Simulation summary

Calculations on NaW₇ in P-4m2 ((110) in-plane biaxial strain of -3%) with DFT (PBE) yield a density of electronic states g(E) within roughly 0.2 eV on either side of the Fermi level of 0.654 states/eV per atom, a strain energy of 28.00 meV/atom and a mean in-plane stress σ∥ (positive = tensile) of -9.441 GPa. With TPSS, we obtain for Cd₄GeS₃Te₂ in I4mm a density of electronic states g(E) within roughly 0.2 eV on either side of the Fermi level of 0.124 states/eV per atom. Calculations on Ni2Cu5 in R-3m with DFT-LDA yield an a of 2.464 Å, a length of lattice vector c of 42.47 Å, a ρ_calc of 9.709 g/cm3, an average nearest-neighbor distance ⟨dNN⟩ of 2.455 Å, a minimum distance from Cu to its nearest neighbors of 2.453 Å and a maximum first-shell bond length around copper of 2.499 Å. With DFT (PBE), we obtain for SnPbSeTe in Pmn2₁ (3 GPa) (remark: doubtful: the gap is so narrow that the bands may be inverted) a hole eff. mass (directional harmonic avg.) of 0.205 m₀.